| compound | space group | system | theory | remark | result |
|---|---|---|---|---|---|
| Sr2PbO4-type cadmium stannate | - | - | WC | - | computed largest eigenvalue gap in the neighborhood of the Fermi level 0.440 eV; computed energy gap between occupied and unoccupied states 0.440 eV |
| Ti5Ru4Rh | P4/mmm | (101) surface, 12.0 Å film | PET-OMAD-S (machine-learned potential) | - | γ$_{surf}$ 2.84 J m-2 |
| PdMoWV | No. 107 | - | HSE06 hybrid DFT | - | computed band gap E$_{g}$ 0.00 eV |
| Sn$_{4}$Ir$_{3}$RhCa$_{2}$ | No. 21 | lead incorporated on the tin sublattice (PbSn) (site 2 of 3), substituted fraction x = 1/12 | r2SCAN meta-GGA | - | N(E) within ~0.4 eV of E$_{F}$ 0.474 states/eV per atom |
| Hg$_{2}$CdSeTe$_{2}$ | No. 44 | neutral tellurium self-interstitial ($\mathrm{Te_{i}}$), 30-atom supercell | r2SCANh | - | computed largest eigenvalue gap in the neighborhood of the Fermi level 0.714 eV; computed energy gap between occupied and unoccupied states 0.714 eV |
| SnSi$_{2}$Ge$_{3}$ | No. 9 | lead incorporated on the tin sublattice (PbSn), substituted fraction x = 1/6 | r2SCAN meta-GGA | - | computed largest eigenvalue gap in the neighborhood of the Fermi level 0.571 eV; computed energy gap between occupied and unoccupied states 0.571 eV |
| Pd$_{3}$NiPt$_{4}$Ge$_{4}$ | No. 121 | - | DFT (PBEsol) | doubtful: the cell and its end members may not have kept one structure | mixing energy relative to PtNiGe and PtPdGe in the P4/nmm structure 9.796 meV per atom |
| 4Hb-tantalum disulfide | No. 194 | vanadium incorporated on the tantalum sublattice (site 1 of 2), substituted fraction x = 1/12 | r2SCAN+D3(BJ) | - | unit-cell parameter a 3.346 angstrom; lattice parameter c 23.76 angstrom; mean distance between the dopant and its 6 nearest neighbours 2.424 angstrom; change in cell volume per atom 0.320 % |
| Sn$_{3}$Si$_{13}$ | No. 8 | neutral vacant tin site (VSn) (site 1 of 3), 32-atom supercell | r2SCAN meta-GGA | - | mean radial shift ⟨Δr⟩ of the defect's first neighbours (negative if inward) -0.509 angstrom; greatest distance moved by any host atom 1.294 angstrom |
| CoIr$_{3}$Si$_{2}$ | No. 26 | - | SevenNet-l3i5 (machine-learned potential) | - | compression modulus 244 GPa |
| Ag$_{2}$Au$_{10}$La | No. 2 | - | r2SCAN meta-GGA | - | unit-cell parameter a 5.587 angstrom; b-axis length 7.228 angstrom; lattice parameter c 7.270 angstrom |
| BiIrSb (100) | No. 14 | 12.2 Å thin film | r2SCAN meta-GGA | - | mean nearest-neighbour distance 2.625 angstrom; slab thickness d between the centres of the outermost atoms 10.38 angstrom; minimum nearest-neighbour distance 2.527 angstrom |